Simulation summary

O6 Pb1 Sn2 Sr1 (I4mm) by MACE-MPA-0 (machine-learned potential) -> formation energy per atom -1.93 eV per atom
Li1 Rh1 (P-6m2), -3% equibiaxial strain in (0001) by LDA (remark: without LO-TO splitting) -> maximum zone-center phonon frequency (no LO-TO splitting) 475 cm^-1